crystal & symmetry & case & theory & remark & result \\
\hline
Ba-Rh-In compound BaRh2In & R-3m & (10-10) face, 4.0 Å film & r²SCAN+SOC & doubtful: it includes the strain energy of another functional's geometry & E_surf 1.0 J m⁻² \\
Nb-Mo-Ru-Ag compound Nb2MoRu4Ag & P4/mmm & neutral Ag monovacancy (V_Ag), 32-atom cell & GAM & - & D(E) averaged from about 0.4 eV below to about 0.4 eV above EF 0.745 states/eV per atom \\